According to HISS, F_i near the a-HfO2/a-InGaZn4O7 interface (4.6 Å from interface 1 in a-HfO2, bonded to 2 Hf for q = +1 and to 3 Hf for q = -1) (remark: one site in one model; includes a wider rearrangement of the stack; involves a charge at which the stack's own anions bond to each other; its depth differs with its charge; the same calculation in HSE06 missed its lab check) has a (+1/-1) charge transition level above the a-InGaZn4O7 VBM of 1.94 eV.